When F on the O site paired with N on the O site in beta-gallium sesquioxide [No. 12] (charge +1, spin 1/2, on the O site with 3 Ga at a mean 1.91 Å and the O site with 3 Ga at a mean 1.87 Å, about C1 symmetry, nucleus: Ga with 3 O at 1.83 to 1.86 Å and 1 N at 1.89 Å, 1.89 Å from the atom with the most spin) is calculated with DD-PBE0 on HSE06 geometries (remark: the isotropic part lacks core polarization), the isotropic ⁶⁹Ga hyperfine coupling a is -119 MHz and the axial ⁶⁹Ga hyperfine coupling b (A∥ = a + 2b) is 2.89 MHz.
We ran HSE06 on As on the N site paired with a Ga vacancy defect in gallium mononitride (charge -2, spin 1/2, about Cs symmetry, nucleus: Ga with 4 N at 1.87 to 2.00 Å, 3.93 Å from the atom with the most spin, mean of 2 alike) (remark: the isotropic part lacks core polarization) and found that its isotropic ⁶⁹Ga hyperfine coupling a is -16.5 MHz and its axial ⁶⁹Ga hyperfine coupling b (A∥ = a + 2b) is 1.12 MHz.